[DFT-r2SCAN] Si dangling bond (backed by two N and one O) with added O near the interface of Si2N2O on Si(001), in the amorphous Si2N2O, 3.4 Å away from interface 2 (remark: one site in one model; the site was built around H, so may be tight; a lower structure may be missing; the passivant also bonds to other atoms; not checked against measurements): ΔE_rxn for passivation (ref. molecular O2, E_F at Si midgap, neg. = exothermic) = -3.43 eV, passivation energy using H2O, liberating H2, negative when exothermic, with E_F at gap centre of Si = -0.95 eV